Computed values

Task: estimate the GGA-PBE result for La3Co2Sn7 (Cmmm).
Answer: largest spin moment on one atom 0.000 μB

Task: estimate the PBE+D3(BJ) result for CdTeMoO6 (P-421m).
Answer: lattice constant a 5.297 Å, lattice constant c 9.077 Å, density 5.632 g/cm³, mean distance to the nearest neighbour 1.878 Å, shortest distance from Te to its first shell of neighbours 1.914 Å and longest distance from Te to its first shell of neighbours 2.160 Å
In experiments on CdTeMoO6 (P-421m), a = 5.286 Å (tetragonal) and the density is 5.59 g/cm³ (tetragonal, directly measured density).

Task: estimate the GGA-PBEsol result for the strontium rhodium oxide Sr2RhO4 (I4/mmm) (at 5 GPa).
Answer: volume 13 Å³ per atom

Q: What does GGA-PBEsol give for Ni7Au (Fm-3m)?
A: The elastic constant C44 is 128.0 GPa, the largest spin moment on one atom is 0.701 μB, the Poisson's ratio (Hill average) is 0.315, the longitudinal speed of sound in a polycrystal is 5.539 km/s, the transverse speed of sound in a polycrystal is 2.876 km/s and the elastic Debye temperature is 427.2 K.

Task: estimate the GGA-PBEsol result for the copper gallium chromium selenide CuGaCr2Se6 (R3) (+1% uniaxial strain along [0001]).
Answer: volume 19 Å³ per atom

Q: What does GGA-PBEsol give for Al3SbAs2 (I-4m2) (remark: doubtful)?
A: The static dielectric constant is 12.

Task: estimate the MACE-MPA-0+D3(BJ) (machine-learned potential) result for beta-InSe.
Answer: volume 30 Å³ per atom

Task: estimate the MACE-MPA-0+D3(BJ) (machine-learned potential) result for Cd3Se2Te (P3m1) (+2% biaxial strain in the (0001) plane).
Answer: lowest optical phonon at the zone centre (negative if imaginary) 25.67 cm⁻¹